amorphous InGaZnO₄ with a low mass density of 5.53 g cm⁻³, O atom (bonded to 2 In and 1 Ga; 3.23 Å from the defect) at an O vacancy holding one H (charge +1; as H on metal; the missing O was bonded to 1 In, 1 Ga and 1 Zn; nearest metals Ga at 1.7 Å, Zn at 2.0 Å, In at 2.3 Å, Ga at 2.8 Å and Ga at 3.3 Å) / HSE06 on r²SCAN geometries (remark: such values missed their lab check; a learned potential made the glass; includes a lasting rearrangement of the glass) / ¹⁷O NMR quadrupolar coupling parameter C_Q 5.54 MHz